First-principles data

Q: What does rev-vdW-DF2 give for PtSbSe3 [#12] (same cell size and shape as PtSbTe3) (remark: doubtful)?
A: The electronic DOS in a window of about ±0.2 eV centered on the Fermi energy is 0.226 states/eV per atom.

Q: What does revTPSS give for Ru2NbTi [#123] ([110], [001] shear strain component = +1.2%)?
A: The electronic DOS in a window of about ±0.2 eV centered on the Fermi energy is 0.771 states/eV per atom and the mean magnitude of the group velocity on the Fermi surface is 3.358 10⁵ m/s.

Q: What does LDA give for MoTaS2Se2 [#156]?
A: The electronic DOS in a window of about ±0.2 eV centered on the Fermi energy is 0.439 states/eV per atom.

Q: What does r2SCAN+D3(BJ) give for In4AlN2As3 [R3m]?
A: The electronic DOS in a window of about ±0.2 eV centered on the Fermi energy is 0.132 states/eV per atom.

Task: estimate the r²SCAN result for Ru2LaKO6 [#121] ((001) in-plane biaxial strain of +0.75%).
Answer: electronic DOS in a window of about ±0.2 eV centered on the Fermi energy 0.280 states/eV per atom, degree of spin polarisation around EF -92.28 %, largest single-site spin moment (m_max) 1.401 Bohr magnetons, energy difference ΔE with respect to the unstrained lattice 1.326 meV per atom and half-trace of the in-plane stress tensor (compression negative) 2.458 GPa

Q: What does PBE+D4 give for Ga3AsSb2 [P3m1] (+3% biaxial strain in the (0001) plane, other dimensions held)?
A: The electronic DOS in a window of about ±0.2 eV centered on the Fermi energy is 0.045 states/eV per atom.

Q: What does PBEsol give for Al4NiCoRu2 [#65] ((001) in-plane biaxial strain of -2%)?
A: The electronic DOS in a window of about ±0.2 eV centered on the Fermi energy is 0.495 states/eV per atom, the energy difference ΔE with respect to the unstrained lattice is 11.18 meV per atom and the half-trace of the in-plane stress tensor (compression negative) is -7.090 GPa.

Q: What does revTPSS give for C11b tungsten silicide ((001) in-plane biaxial strain of +1%)?
A: The electronic DOS in a window of about ±0.2 eV centered on the Fermi energy is 0.084 states/eV per atom.

Task: estimate the PBE+D3(BJ) result for MoTiS3Te [#156].
Answer: electronic DOS in a window of about ±0.2 eV centered on the Fermi energy 0.626 states/eV per atom, degree of spin polarisation around EF 30.86 % and largest single-site spin moment (m_max) 0.154 Bohr magnetons

Task: estimate the LDA result for Al3Cu3Ni2 [#187] (same cell size and shape as Pt2Cu3Al3).
Answer: electronic DOS in a window of about ±0.2 eV centered on the Fermi energy 0.527 states/eV per atom

Q: What does PBE give for MnPC [#25]?
A: The electronic DOS in a window of about ±0.2 eV centered on the Fermi energy is 0.495 states/eV per atom, the degree of spin polarisation around EF is -37.83 % and the largest single-site spin moment (m_max) is 2.835 Bohr magnetons.

Task: estimate the PBE+D3(BJ) result for InSb [P4/nmm] (on the lattice of InBi) (remark: doubtful).
Answer: electronic DOS in a window of about ±0.2 eV centered on the Fermi energy 0.330 states/eV per atom, unscreened plasma frequency along c 2.945 eV and c-axis resistivity scaling figure of merit (ρ0λ) 35.24 10⁻¹⁶ Ω m²

Q: What does PBE give for Zn2Sn2C3 [R3m]?
A: The electronic DOS in a window of about ±0.2 eV centered on the Fermi energy is 0.140 states/eV per atom.

Task: estimate the PBEsol result for CaPbNb2O6 [P4/mmm].
Answer: electronic DOS in a window of about ±0.2 eV centered on the Fermi energy 0.327 states/eV per atom

Q: What does LDA give for an ultrathin sheet of CoO2 (cobalt(IV) oxide)?
A: The electronic DOS in a window of about ±0.2 eV centered on the Fermi energy is 0.796 states/eV per atom.

Q: What does PBEsol give for NiPtCoFe5 [#123] (+1.6% [010] uniaxial strain, lateral dimensions fixed)?
A: The electronic DOS in a window of about ±0.2 eV centered on the Fermi energy is 0.997 states/eV per atom, the degree of spin polarisation around EF is -48.15 %, the largest single-site spin moment (m_max) is 2.638 Bohr magnetons, the energy difference ΔE with respect to the unstrained lattice is 1.605 meV per atom and the uniaxial tensile stress (negative in compression) is 3.536 GPa.